Q: What does HSE06 give for an O vacancy near the interface of Al2O3 on In-terminated InP(001) (0.7 Å into the amorphous Al2O3 from interface 2, the lower cation-terminated (001) face of InP against Al2O3, at a site bonded to 2 Al + 1 In) (remark: one site in one model; a lower structure may be missing; this method missed its lab check)?
A: The Et − Ev (+2/0), InP is 0.22 eV, the (+2/0) charge transition level below the CBM of InP is 1.10 eV, the Et − Ev (+2/0), a-Al2O3 is 1.56 eV and the Ec − E(+2/0), amorphous Al2O3 is 3.87 eV.

Q: What does r²SCAN give for a dangling-bond center P2O≡In• near the interface between HfO2 and an In-terminated InP(001) substrate (in the InP layer, 1.0 Å from its lower cation-terminated (001) boundary with HfO2 (interface 2)) (remark: one site in one model; one charge is only metastable; the carrier is trapped on other atoms nearby; a charge may be bound only by the small cell; the same calculation in HSE06 failed its lab check on Si and SiC)?
A: The Et − Ev (+1/0), InP is 1.56 eV and the Et − Ev (0/-1), InP is 1.53 eV.